tetragonal GaPt2YGe [P4/nmm], (100) facet, 6.2-Å-thick slab / DFT (r2SCAN) / surface energy: 1.32 J/m²
monoclinic RuSeTe [P2_1/c], phosphorus on the tellurium site (P_Te), 1 out of 8 / BLYP (remark: doubtful: it includes the strain energy of another functional's geometry) / substitution energy: 0.24 eV
Mg3Hf2TiN6, (100) film, about 13 Å thick (on the ordered crystal's own axes) / DFT (PBEsol) / ionization potential: 4.01 eV
orthorhombic Zn3IrHf4 [Pmmm], neutral nitrogen in an interstitial position (N_i), 32 atoms/cell / hybrid DFT (HSE06) / density of states within about 0.4 eV of the Fermi level: 0.379 states/eV per atom
YRhZn [P31m], neutral Zn-on-Y antisite, 27-atom cell / DFT (r2SCAN) / mean outward shift of the defect site's first shell of neighbours: -0.070 Å / largest shift of a host atom: 0.322 Å
Ir3Si, (101) surface slab, thickness of about 11 Å, with substitution of the outermost Ir by Pt / hybrid DFT (HSE06) / density of states within about 0.2 eV of the Fermi level: 0.534 states/eV per atom
tetragonal Fe2RuScC [P4/mmm], neutral ruthenium vacancy (V_Ru), 30-atom host supercell, chemical potentials taken from the elemental phases / DFT (r2SCAN) / formation energy: 0.83 eV
rhombohedral PdCoSi4 [R-3m] / optB88-vdW / density of states within about 0.2 eV of the Fermi level: 0.182 states/eV per atom
cubic AlTl2NaF6 [Fm-3m], (110) facet, 8.8-Å-thick slab / hybrid DFT (HSE06) / ionization potential: 7.48 eV
tetragonal Al2Ga2Mg [I4/mmm], (100) facet, 6.2-Å-thick slab / hybrid DFT (HSE06) / density of states within about 0.2 eV of the Fermi level: 0.314 states/eV per atom
CrAl [P4/nmm], (101) surface, 10.6 Å film / HSEsol (remark: doubtful: it includes the strain energy of another functional's geometry) / surface energy: 2.72 J/m²
cubic AgCo4Nb [F-43m] / DFT (r2SCAN) (remark: doubtful) / formation energy: 0.05 eV per atom
Bi2ZnF12, 2D sheet / HLE16 / ionization potential: 12.99 eV
tetragonal BiPd4Pt4 [I4/mmm] / DFT (PBEsol) / density of states within about 0.2 eV of the Fermi level: 1.018 states/eV per atom
AlMo2TiC2 MAX phase / rSCAN (remark: doubtful: the average over energy may be far from the value at the Fermi level itself, and can even change the other way) / density of states within about 0.4 eV of the Fermi level: 0.428 states/eV per atom
Hf2Se, (0001) surface slab, thickness of about 12 Å, with substitution of the outermost Hf by Zr / DFT (PBEsol) / theoretical band gap: 0.00 eV
KH3Cu2P2O8F2 [C2/m] / DFT (LDA) / largest spin moment on one atom: 0.000 μB
tetragonal Pd2La2O5 [P4_2/m], (101) facet, 8.5-Å-thick slab / HISS / electron affinity: 3.12 eV
CsSrCl3 [P4/mbm], (100) surface, 15.5 Å film / PBEsol+D4+SOC / theoretical smallest direct gap: 4.781 eV
Bi2SSeI2, chlorine on the iodine site (Cl_I) (site 2 of 2) in a sheet, 1 out of 12 / HISS (remark: doubtful) / ionization potential: 6.91 eV
filled skutterudite Pt4SrGe12, silicon on the germanium site (Si_Ge), 8.33% Si-doped / DFT (PBEsol) / density of states within about 0.4 eV of the Fermi level: 0.454 states/eV per atom
rhombohedral Al3Ga2InSbP5 [R3] / DFT (PBEsol) / volume: 22.4 Å³ per atom
PbSn5Te6 [C2/m] / DFT (PBEsol) / bulk modulus: 47 GPa
tetragonal Ga4NiTi5 [P4/mmm], (110) facet, 3.9-Å-thick slab / hybrid DFT (HSE06) (remark: doubtful: it includes the strain energy of another functional's geometry) / surface energy: 1.48 J/m²
alpha-Fe, substitutional antimony (Sb_Fe), 1 out of 32 / DFT (r2SCAN) (remark: doubtful: it includes the strain energy of another functional's geometry) / substitution energy: -0.15 eV
rhombohedral AlIn2ScO6 [R3], germanium on the aluminum site (Ge_Al), 1 out of 4 / LAK / theoretical widest gap near the Fermi level: 3.355 eV / theoretical gap between filled and empty levels: 0.000 eV
monoclinic Ga2Te3 [Cc] / hybrid DFT (HSE06) / mean distance from Te to its 2 nearest neighbours: 2.633 Å
tetragonal Al2GaCu5 [I4/mmm] / N12 (remark: doubtful: it includes the strain energy of another functional's geometry) / formation energy: -0.17 eV per atom
tetragonal PdPt14W [P4/mmm], neutral platinum vacancy (V_Pt) (site 5 of 5), 32 atoms/cell / DFT (r2SCAN) / density of states within about 0.4 eV of the Fermi level: 1.105 states/eV per atom
tetragonal SnMnAg2S4 [I-4], antimony on the tin site (Sb_Sn), 1 out of 4 / SevenNet-l3i5 (machine-learned potential) / substitution energy: 0.88 eV
rhombohedral Al3Co2 [R-3m], (10-11) facet, 9.4-Å-thick slab / hybrid DFT (HSE06) / density of states within about 0.2 eV of the Fermi level: 0.227 states/eV per atom / spin polarisation near the Fermi level: 4.61 % / largest spin moment on one atom: 1.887 μB
monoclinic Zn4Au4La2MgLi [C2/m] / hybrid DFT (HSE06) / density of states within about 0.4 eV of the Fermi level: 0.441 states/eV per atom / energy of mixing from MgLaAu2Zn2 and LiLaAu2Zn2 in the P-3m1 structure: 0.770 meV/atom